Calculated properties

Q: What does r2SCAN with HSE06 band edges + a polaron self-interaction correction give for Cu on Ga's site in Ga3AlP4 (space group P-43m) (an ordered alloy, with the pure elements as reservoirs) (remark: not checked against measurements)?
A: The E_form (EF at midgap) is 1.78 eV and the defect charge state q (EF at midgap) is -1 e.

Task: estimate the HSE result for interstitial Ti in ceria (CeO2) (space group Fm-3m) (with the pure elements as reservoirs) (remark: a lower state may be missing; a hybrid suits this metal reservoir poorly; not checked against measurements).
Answer: E_form (EF at midgap) -4.53 eV, defect charge state q (EF at midgap) 4 e, ΔEf(q = +4) with the Fermi energy at the VBM -11.79 eV, ΔEf(q = +2) with the Fermi energy at the VBM -6.70 eV, ΔEf(q = +1) with the Fermi energy at the VBM -3.77 eV and ΔEf(q = 0) with the Fermi energy at the VBM -0.79 eV

Q: What does r2SCAN with HSE06 band edges give for substitutional Ta on the In site in InAlP2 (space group P-4m2) (with the pure elements as reservoirs) (remark: not checked against measurements)?
A: The E_form (EF at midgap) is 1.60 eV and the defect charge state q (EF at midgap) is 1 e.

Q: What does r2SCAN with HSE06 band edges give for substitutional Fe on the Al site in YAG (yttrium aluminium garnet) (space group Ia-3d) (on the 24d site with 4 O neighbours at a mean 1.77 Å, with the pure elements as reservoirs) (remark: not checked against measurements)?
A: The E_form (EF at midgap) is 4.32 eV and the defect charge state q (EF at midgap) is 0.00 e.

Q: What does HSE give for the Zn interstitial in rhombohedral barium metatitanate (with the pure elements as reservoirs) (remark: a lower state may be missing; not checked against measurements)?
A: The E_form (EF at midgap) is 2.30 eV, the defect charge state q (EF at midgap) is 2 e, the ΔEf(q = +2) with the Fermi energy at the VBM is -1.86 eV and the ΔEf(q = +1) with the Fermi energy at the VBM is 1.58 eV.

Task: estimate the rev-vdW-DF2 with HSE06 band edges result for the Fe interstitial in rhombohedral dibismuth triselenide (with the pure elements as reservoirs) (remark: a lower state may be missing; not checked against measurements).
Answer: E_form (EF at midgap) 0.65 eV and defect charge state q (EF at midgap) 3 e

Q: What does HSE give for substitutional Pd on the As site in monoclinic diarsenic triselenide (on the 4e site with 3 Se neighbours at a mean 2.42 Å, with the pure elements as reservoirs) (remark: a hybrid suits this metal reservoir poorly; not checked against measurements)?
A: The E_form (EF at midgap) is 0.66 eV, the defect charge state q (EF at midgap) is 0.00 e, the ΔEf(q = +1) with the Fermi energy at the VBM is 0.23 eV, the ΔEf(q = 0) with the Fermi energy at the VBM is 0.66 eV, the ΔEf(q = -1) with the Fermi energy at the VBM is 1.68 eV and the ΔEf(q = -3) with the Fermi energy at the VBM is 5.26 eV.

Task: estimate the rev-vdW-DF2 with HSE06 band edges result for the Mn interstitial in zircon-type hafnium(IV) silicate (with the pure elements as reservoirs) (remark: a lower state may be missing; not checked against measurements).
Answer: E_form (EF at midgap) 3.99 eV and defect charge state q (EF at midgap) 2 e

Q: What does r2SCAN with HSE06 band edges give for substitutional Sr on the Zn site in zincblende zinc monosulfide (space group F-43m) (with the pure elements as reservoirs) (remark: not converged with the cell's size; not checked against measurements)?
A: The E_form (EF at midgap) is -0.81 eV and the defect charge state q (EF at midgap) is 0.00 e.

Q: What does r2SCAN with HSE06 band edges give for Sr on Al's site in InAl7N8 (space group Cm) (an ordered alloy, on the 2a site with 4 N neighbours at a mean 1.91 Å, with the pure elements as reservoirs) (remark: not converged with the cell's size; not checked against measurements)?
A: The E_form (EF at midgap) is 4.27 eV and the defect charge state q (EF at midgap) is -1 e.

Q: What does rev-vdW-DF2 with HSE06 band edges give for Pt on B's site in zinc-blende BP (space group F-43m) (with the pure elements as reservoirs) (remark: not checked against measurements)?
A: The E_form (EF at midgap) is 3.63 eV and the defect charge state q (EF at midgap) is 0.00 e.

Task: estimate the rev-vdW-DF2 with HSE06 band edges result for substitutional Gd on the Al site in InAl3As4 (space group P-43m) (an ordered alloy, with the pure elements as reservoirs) (remark: the guest's 4f shell is frozen; not checked against measurements).
Answer: E_form (EF at midgap) 0.03 eV and defect charge state q (EF at midgap) 0.00 e

Q: What does r2SCAN+rVV10 with HSE06 band edges give for the K interstitial in Al2SbAs (space group P-4m2) (an ordered alloy, with the pure elements as reservoirs) (remark: a lower state may be missing; not checked against measurements)?
A: The E_form (EF at midgap) is 1.49 eV and the defect charge state q (EF at midgap) is 1 e.

Task: estimate the HSE result for substitutional Er on the Be site in wurtzite beryllium monoxide (space group P63mc) (with the pure elements as reservoirs) (remark: the guest's 4f shell is frozen; not checked against measurements).
Answer: E_form (EF at midgap) 3.77 eV, defect charge state q (EF at midgap) 1 e, ΔEf(q = +1) with the Fermi energy at the VBM -1.01 eV, ΔEf(q = 0) with the Fermi energy at the VBM 6.79 eV, ΔEf(q = -1) with the Fermi energy at the VBM 14.91 eV and ΔEf(q = -2) with the Fermi energy at the VBM 23.46 eV

Task: estimate the HSE result for substitutional Co on the B site in Al7BN8 (space group Cm) (an ordered alloy, with the pure elements as reservoirs) (remark: a hybrid suits this metal reservoir poorly; not checked against measurements).
Answer: E_form (EF at midgap) 0.16 eV, defect charge state q (EF at midgap) -1 e, ΔEf(q = +1) with the Fermi energy at the VBM 0.88 eV, ΔEf(q = 0) with the Fermi energy at the VBM 1.10 eV, ΔEf(q = -1) with the Fermi energy at the VBM 2.69 eV and ΔEf(q = -2) with the Fermi energy at the VBM 7.57 eV

Q: What does rev-vdW-DF2 with HSE06 band edges give for substitutional Ni on the Ti site in lead zirconate titanate 50/50 (Pb2ZrTiO6) (space group R3m) (with the pure elements as reservoirs) (remark: not checked against measurements)?
A: The E_form (EF at midgap) is 7.08 eV and the defect charge state q (EF at midgap) is -2 e.

Q: What does r2SCAN+rVV10 with HSE06 band edges give for the Ni interstitial in zincblende indium monoarsenide (space group F-43m) (with the pure elements as reservoirs) (remark: a lower state may be missing; not checked against measurements)?
A: The E_form (EF at midgap) is 1.30 eV and the defect charge state q (EF at midgap) is 1 e.

Q: What does r2SCAN with HSE06 band edges give for N on Sb's site in Al8SbAs7 (space group F-43m) (an ordered alloy, with the pure elements as reservoirs) (remark: not checked against measurements)?
A: The E_form (EF at midgap) is -1.05 eV and the defect charge state q (EF at midgap) is 0.00 e.

Q: What does rev-vdW-DF2 with HSE06 band edges give for substitutional Ba on the La site in hexagonal lanthanum sesquioxide (space group P-3m1) (with the pure elements as reservoirs) (remark: not checked against measurements)?
A: The E_form (EF at midgap) is 2.24 eV and the defect charge state q (EF at midgap) is -1 e.

Task: estimate the rev-vdW-DF2 with HSE06 band edges result for the K interstitial in MgZn7Se8 (space group F-43m) (an ordered alloy, with the pure elements as reservoirs) (remark: a lower state may be missing; not checked against measurements).
Answer: E_form (EF at midgap) 1.05 eV and defect charge state q (EF at midgap) 1 e

Task: estimate the r2SCAN with HSE06 band edges result for interstitial B in Aurivillius-phase SrBi2Ta2O9 (space group Cmc21) (with the pure elements as reservoirs) (remark: a lower state may be missing; not checked against measurements).
Answer: E_form (EF at midgap) -4.19 eV and defect charge state q (EF at midgap) 3 e

Task: estimate the HSE result for substitutional Bi on the S site in Ge4Se3S (space group P-1) (an ordered alloy, with the pure elements as reservoirs) (remark: not checked against measurements).
Answer: E_form (EF at midgap) 1.78 eV, defect charge state q (EF at midgap) -1 e, ΔEf(q = +1) with the Fermi energy at the VBM 1.84 eV, ΔEf(q = 0) with the Fermi energy at the VBM 2.04 eV and ΔEf(q = -1) with the Fermi energy at the VBM 2.52 eV

Task: estimate the r2SCAN+rVV10 with HSE06 band edges result for substitutional Mo on the Bi site in rhombohedral dibismuth tritelluride (space group R-3m) (with the pure elements as reservoirs) (remark: not checked against measurements).
Answer: E_form (EF at midgap) 0.94 eV and defect charge state q (EF at midgap) 0.00 e

Q: What does HSE give for interstitial As in rhombohedral LaAlO3 (space group R-3c) (with the pure elements as reservoirs) (remark: a lower state may be missing; not checked against measurements)?
A: The E_form (EF at midgap) is 8.45 eV, the defect charge state q (EF at midgap) is 1 e, the ΔEf(q = +3) with the Fermi energy at the VBM is 0.74 eV, the ΔEf(q = +1) with the Fermi energy at the VBM is 5.71 eV and the ΔEf(q = -1) with the Fermi energy at the VBM is 13.64 eV.